Formula, Space group, Theory, Result
CrMnNi₆, "P4/mmm, #123", DFT (r2SCAN), net magnetization 1.17 T; spin polarisation at the Fermi level 18 %
Sr₂MgNiIn₆, "P3̄m1, #164", DFT (r2SCAN), bulk resistivity times mean free path along the axis where the product is largest 19.3 ×10⁻¹⁶ Ω m²
Sr3Ag3In8, Immm, DFT (r2SCAN), C44 35.3 GPa; C55 28.1 GPa; C66 39.1 GPa
Ta₅Rh, "Cmmm, #65", DFT (r2SCAN), reflectivity for light of wavelength 450 nm 57 %; reflectivity for light of wavelength 550 nm 61 %; reflectivity for light of wavelength 633 nm 62 %; reflectivity for light of wavelength 650 nm 64 %
C₁₈H₁₆Cl₂N₄O₂S₂, "P1̄, #2", r2SCAN+rVV10, Bader partial charge averaged over C sites 0.29 e; Bader partial charge averaged over H sites 0.18 e; Bader partial charge averaged over O sites -1.21 e; Bader partial charge averaged over N sites -1.30 e; Bader partial charge averaged over S sites -0.02 e; Bader partial charge averaged over Cl sites -0.23 e
BiSb (bismuth antimonide), "R3̄m, #166", r2SCAN+rVV10, density of states at the Fermi energy 0.073 per eV per atom
K3BiPu2Se6, C2/m, r2SCAN+rVV10, net magnetic moment μ 0.00 μB per atom
AgHgInF₆, "P4₂nm, #102", hybrid DFT (HSE06), calculated E_g 2.10 eV
ScRhIn, "P6̄2m, #189", DFT (r2SCAN), mean atomic volume 18.6 Å3/atom
Na3Tm2ScS6, C2/m, DFT (r2SCAN), avg. Bader vol. (Na) 9.2 Å3; avg. Bader vol. (Tm) 14.2 Å3; avg. Bader vol. (Sc) 10.3 Å3; avg. Bader vol. (S) 31.6 Å3
RaSrCo2O6, Amm2, r2SCAN+U, "electron DOS mass m_de 19 m₀; N_c at 300 K 2.1e+21 cm^-3; energy separation to the next conduction band of the same spin 0.00 eV; m_h* 2.0 m₀; m*_DOS,h 2.6 m₀; N_v at 300 K 1e+20 cm^-3"
BaTa₂S₆, "C2/m, #12", r2SCAN+rVV10, energy separation between the two highest valence bands 0.56 eV